Computed values

Mg<sub>14</sub>CoCrO<sub>16</sub> (Pmmm, orthorhombic) was studied in r²SCAN+U, where its mean Bader atomic volume of magnesium equals 4.5 Å^3, its mean Bader atomic volume of cobalt equals 10.0 Å^3, its mean Bader atomic volume of chromium equals 8.1 Å^3 and its mean Bader atomic volume of oxygen equals 13.7 Å^3.
Within r²SCAN+rVV10, Cs<sub>2</sub>Zr<sub>7</sub>CI<sub>18</sub> (R-3, rhombohedral) is found to have an effective mass of electrons of 4.10 m_0.
Within r²SCAN+U, RbK2Cu2F7 (I4/mmm) is found to have a Rb-site V<sub>zz</sub> of 0.085 ×10²¹ V/m², a (V<sub>xx</sub> − V<sub>yy</sub>)/V<sub>zz</sub> at the Rb site of 0.00, an absolute value of the nuclear quadrupole coupling constant of rubidium of 0.274 MHz, a highest NQR transition frequency for Rb of 0.137 MHz, a K-site V<sub>zz</sub> of -0.97 ×10²¹ V/m² and a (V<sub>xx</sub> − V<sub>yy</sub>)/V<sub>zz</sub> at the K site of 0.00.
Within DFT-r2SCAN, YCu<sub>6</sub>O<sub>8</sub> (Fm-3m, cubic) is found to have a volume-normalized absorption cross section of a small nanosphere in water (400–700 nm) of 16 μm²/μm³ and a volume-normalized absorption cross section of a small nanosphere in water (700–1350 nm) of 10 μm²/μm³.
C18H14F6N2 (P21/c) was studied in r²SCAN+rVV10, where its average partial charge on carbon by Bader partitioning equals 0.32 e, its average partial charge on hydrogen by Bader partitioning equals 0.07 e, its average partial charge on nitrogen by Bader partitioning equals -1.29 e and its average partial charge on fluorine by Bader partitioning equals -0.68 e.
Li5AlS4 (P21/m) was studied in DFT-r2SCAN, where its stiffness matrix element C<sub>46</sub> equals -11.5 GPa.
Within DFT-r2SCAN, La<sub>4</sub>Au<sub>3</sub>Zn (Pmm2, orthorhombic) is found to have a net spin moment with SOC of 0.14 μB per formula unit.
Within DFT-r2SCAN, Cr<sub>3</sub>RhS<sub>6</sub> (R-3, rhombohedral) is found to have an E<sub>form</sub> of -0.9 eV/atom.